| crystal | symmetry | method | DOS within ~0.2 eV of E$_{F}$ [states/eV per atom] |
|---|---|---|---|
| HfTa2C3 | I4/mmm | DFT (LDA) | 0.284 |